Calculated properties

[r²SCAN+rVV10] amorphous SiO2 film surface with an areal OH density of 4.1/nm², reaction O-[C3H9Si]* + MoO2Cl2 → O-MoOCl2(O[C3H9Si])* at a full inhibitor layer of (diethylamino)trimethylsilane (bound by SiMe3(NEt2) + H* → SiC3H9* + C4H11N; 2.8 per nm²), 1.45 nm² periodic slab model (remark: one patch of a glass that a learned potential made; the slab has a lower form): reacting Si-O distance at the transition state (shorter of two) = 1.95 Å, longer reacting Si–O bond distance at the saddle point = 2.01 Å, TS bond length of the reacting Mo–O pair = 2.13 Å